According to HSE06, H_i in a-In-Ga-Mg-O (In:Ga:Mg = 1:1:1) (E_F − E_CBM = 0, Δμ = 0 with respect to ½H2) (remark: a learned potential made the glass; not checked against measurements) has a sample-to-sample standard deviation of E_form at the most favourable site, charge state +1 of 0.24 eV and a between-sample standard deviation of the formation energy at the energetically most favorable site for charge -1, with the -1 state restricted to the hydride of 0.08 eV.